Simulation summary

## amorphous SiO2 with 4.1 OH per nm², reaction O-H* + Hf(OtBu)4 → O-Hf(OtBu)3* + tBuOH (Hf(OtBu)4 = tetrakis(tert-butoxo)hafnium) at a full inhibitor layer of butylphosphonic acid (bound by BuPO3H2 + OH* → PC4H10O3* + H2O; 3.4 per nm²), 1.45 nm² cell
rev-vdW-DF2//r²SCAN+rVV10 results
remark: not checked against measurements; from a constrained structure, not a true saddle; one patch of a glass that a learned potential made; other bonds change too; the slab has a lower form
transition-state energy (relative to the separated reactants): 6.47 eV

## amorphous Si3N4 with 4.3 NH2 and 4.3 NH per nm², reaction [CH3O3S]* + HfCl4 → Cl* + [CH3O3S]HfCl3 at a full inhibitor layer of methanesulfonic acid (bound by MeSO3H + NH2* → CH3SO3* + NH3; 3.4 per nm²), 1.16 nm² cell
optB88-vdW//r²SCAN+rVV10 results
remark: not checked against measurements; from a constrained structure, not a true saddle; its edge-sharing tetrahedra may be unusually reactive; one patch of a glass that a learned potential made; the slab has a lower form
transition-state energy (relative to the separated reactants): 0.59 eV
activation barrier (from the adsorbed state): 1.95 eV

## clean (0001) facet of Ru, reaction RuCpEt(CO)2 → Ru(C5H5)Et(CO)* + CO* (RuCpEt(CO)2 = dicarbonyl(cyclopentadienyl)(ethyl)ruthenium) at a full inhibitor layer of (dimethylamino)trimethylsilane (bound by SiMe3(NMe2) → SiC5H14N* + ½ H2; 1.9 per nm²), less one molecule per cell,, 1.57 nm² supercell
r²SCAN+rVV10 results
remark: not checked against measurements
transition-state energy (relative to the separated reactants): -2.79 eV
activation barrier (from the adsorbed state): 0.48 eV
shift of the transition-state energy by the inhibitor (inhibited less uninhibited surface, each at its best site): 0.38 eV
reaction energy (from the separated reactants to the adsorbed products): -3.38 eV

## bare W(110), reaction [C2H3O2]* + Mo(CO)6 → [C2H3O2]Mo(CO)5* + CO at a full inhibitor layer of acetic acid (bound by AcOH → C2H3O2* + ½ H2; 7.4 per nm²), less one molecule per cell,, 1.48 nm² cell
optB88-vdW//r²SCAN+rVV10 results
remark: not checked against measurements; a lower path may exist
transition-state energy (relative to the separated reactants): 1.54 eV
activation barrier (from the adsorbed state): 2.00 eV

## OH-terminated amorphous Al2O3 (7.2 OH nm⁻²), reaction [C2H3O2]* + MoOF4 → F* + [C2H3O2]MoOF3* at a full inhibitor layer of acetic acid (bound by AcOH + OH* → C2H3O2* + H2O; 5.4 per nm²), less one molecule per cell,, 1.11 nm² supercell
optB88-vdW//r²SCAN+rVV10 results
remark: not checked against measurements; an unconfirmed saddle; one patch of a glass that a learned potential made; the reference layer relaxed to a lower form; the slab has a lower form
transition-state energy (relative to the separated reactants): -0.32 eV
activation barrier (from the adsorbed state): 0.72 eV